Simulation summary

| crystal | symmetry | method | heat of formation [eV atom⁻¹] |
|---|---|---|---|
| InAuBaAs2 | No. 156 | optB88-vdW | -0.59 |